Computed values

When Ca2YIrO6 (P21/c) is calculated with DFT-r2SCAN, the magnitude of the Ir spin magnetic moment with spin-orbit coupling is 0.74 μ_B and the total spin magnetic moment with spin-orbit coupling is 1.73 μB per formula unit.